hybrid DFT (HSE06) predicts that dehydroxylated pyrophyllite (Al2Si4O11) has a computed lowest direct bandgap of 6.13 eV.